First-principles data

With r2SCAN+rVV10, we obtain for MgCd₂Te₃ (Imm2) a κL along a at 300 K (BTE, r2SCAN) of 4.59 W/(m K), a phonon thermal conductivity along b at 300 K from r²SCAN Boltzmann transport calculations of 3.83 W/(m K), a c-axis phonon thermal conductivity κph at T = 300 K (Boltzmann transport equation, r²SCAN meta-GGA) of 4.17 W/(m K), a Λ at κ_cum/κL = 0.5 (r2SCAN phonon BTE, 300 K) of 156.3 nm, an average LTC at 300 K excluding isotope scattering, from r2SCAN Boltzmann transport calculations of 4.25 W/(m K) and a four-phonon (4ph) share of scattering among the phonons responsible for heat transport at 300 K from the Peierls–Boltzmann equation in r2SCAN of 27.2 %.
Calculations on La₃Mg₇Sn₄ (C2/m) with Eliashberg theory (on r2SCAN's linear response, with PBEsol's spin-orbit correction) yield a Sommerfeld coefficient γ (r2SCAN, SOC-corrected where applicable) of 10.57 mJ/(mol K²), an anisotropic Eliashberg Tc (r2SCAN, with any spin-orbit correction) of 0.0 K, a total EPC strength of 0.20, a superconducting critical temperature Tc (isotropic Migdal–Eliashberg, r2SCAN, with any spin–orbit coupling correction) of 0.0 K, a product λ⟨ω²⟩ of EPC constant and mean square phonon frequency in r2SCAN, with any SOC correction of 51 meV² and an ω_log of 12.0 meV.
With HSE06, on the structure from r2SCAN+U, we obtain for Ba₂Co₂AlF₁₁ (P3₂) a high-frequency relative permittivity of 2.28.
With Boltzmann equation in r2SCAN, we obtain for Ag₂MgSiTe₄ (I-4) (temperature: 300) an average lattice thermal conductivity at 300 K from the Boltzmann transport equation with r2SCAN of 1.00 W/(m K), a smallest eigenvalue of the κL tensor at 300 K (r2SCAN-BTE) of 0.99 W/(m K), a lattice thermal conductivity anisotropy ratio κ_max/κ_min at 300 K (BTE, r2SCAN) of 1.01, an average frequency-normalised phonon broadening at 300 K at the r2SCAN level of 4.0 % and a Wigner coherence term as a fraction of the total lattice thermal conductivity at 300 K (r2SCAN, Boltzmann transport) of 8.61 %.
Calculations on Cr2Sb2O11 (R32) with r2SCAN+U yield a volume of 13.9 Å³ per atom.
Calculations on Ba₂Zn₃F₁₀ (C2/m) with r2SCAN+rVV10 yield a net spin moment of 0.00 μB/atom.
With DFT (PBEsol), we obtain for the (310) surface of La4Cu (I4/m) a surface energy of 0.82 J/m2.
With r2SCAN meta-GGA, we obtain for Sc2Cu5Ga3 (Cmc21) a net spin moment of 0.00 μB/atom.